Calculated properties

Task: estimate the r²SCAN result for Ta₂Ru₈Al₇Si (Amm2).
Answer: volume 13.9 Å³ per atom

Task: estimate the r²SCAN result for LaMnSb₂ (P4/nmm) (remark: the magnetic order is undecided).
Answer: largest atomic moment 4.17 μB, magnetisation 0.00 T, size of the spin polarisation at Fermi level 0.00 % and lead of parallel spins over the best other order -1 meV per magnetic atom